DFT results

## hydroxyl-terminated alpha-Al2O3(1-102) with 4.1 terminal and 4.1 bridging OH groups per square nanometer, C atom (in C2H5S; bonded to 2 H, C and S) of reacted EtSH (split into C2H5S (on Al) and H (on O)), 0.82 nm⁻² coverage
r2SCAN ΔSCF on r2SCAN+rVV10 geometries results
remark: its lab check passed, but had no case like this; other products may be lower
C 1s binding energy (referenced to the vacuum level of the adsorbate-free surface, calibrated to one measured line): 290.00 eV

## clean (0001) surface of ruthenium, C atom (in C14H18Ru; bonded to H and 2 C, and to Ru of the surface; C-C 1.44 Å, C-surface Ru 2.26 Å; one of 2 alike) of reacted Ru(EtCp)2 (rearranged), 0.99 nm⁻² coverage
RPBE ΔSCF on r2SCAN+rVV10 geometries results
remark: its lab check passed, but had no case like this; other products may be lower
C 1s binding energy (referenced to the Fermi level, calibrated to one measured line): 284.14 eV

## clean (0001) surface of α-quartz SiO2, reconstructed into siloxane bridges, C atom (in C9H24HfN3; bonded to 3 H and N; one of 3 alike) of the adsorbed product of the step Hf(NEtMe)4 → Hf(NEtMe)3* + NEtMe*, 0.70 nm⁻² coverage
HSE06 ΔSCF on r2SCAN+rVV10 geometries results
remark: its lab check passed, but had no case like this; the product may have lower forms
C 1s binding energy (referenced to the vacuum level of the adsorbate-free surface, calibrated to one measured line): 291.14 eV

## (2×2) adatom and rest-atom reconstruction of bare Si(111), C atom (in CH3; bonded to 3 H, and to Si of the surface) of reacted GaMe3 (split into C2H6Ga (on Si) and CH3 (on Si)), 0.65 nm⁻² coverage
r2SCAN ΔSCF on r2SCAN+rVV10 geometries results
remark: its lab check passed, but had no case like this; the real surface's full reconstruction is left out; other products may be lower
C 1s binding energy (referenced to the vacuum level of the adsorbate-free surface, calibrated to one measured line): 288.89 eV

## bare (110) surface of rutile TiO2, C atom (in C5HF6O2; bonded to O and 2 C; one of 2 alike) of reacted hexafluoroacetylacetone (enol) (split into C5HF6O2 (on Ti) and H (on O)), 0.87 nm⁻² coverage
r2SCAN ΔSCF on r2SCAN+rVV10 geometries results
remark: its lab check passed, but had no case like this; other products may be lower
C 1s binding energy (referenced to the vacuum level of the adsorbate-free surface, calibrated to one measured line): 293.20 eV

## Cl-covered m-HfO2(-111) surface with 2.3 nm⁻² terminal and 6.9 nm⁻² bridging Cl, C atom (bonded to H and 2 O) of intact adsorbed HCOOH, 0.76 nm⁻² coverage
HSE06 ΔSCF on r2SCAN+rVV10 geometries results
remark: its lab check passed, but had no case like this; less sure, as electrons probably drifted into a level that the hole pulls down
C 1s binding energy (referenced to the vacuum level of the adsorbate-free surface, calibrated to one measured line): 295.70 eV

## Si3N4(0001) (β phase, NH2: 6.0 nm⁻², NH: 6.0 nm⁻²), C atom (in C12H29N3Ta; bonded to 2 H, N and C; one of 4 alike) of the adsorbed product of the step N-H* + Ta(NtBu)(NEt2)3 → N-Ta(NtBu)(NEt2)2* + HNEt2, 0.67 nm⁻² coverage
PBEsol ΔSCF on r2SCAN+rVV10 geometries results
remark: its lab check passed, but had no case like this; the product may have lower forms
C 1s binding energy (referenced to the vacuum level of the adsorbate-free surface, calibrated to one measured line): 289.99 eV

## surface-hydroxylated m-ZrO2(-111) (4.5 OH_br/nm²), C atom (bonded to 2 H and 2 C; one of 4 alike) of intact adsorbed HexSH, 0.75 nm⁻² coverage
PBEsol ΔSCF on r2SCAN+rVV10 geometries results
remark: its lab check passed, but had no case like this; at best metastable, as a reacted form is lower
C 1s binding energy (referenced to the vacuum level of the adsorbate-free surface, calibrated to one measured line): 289.80 eV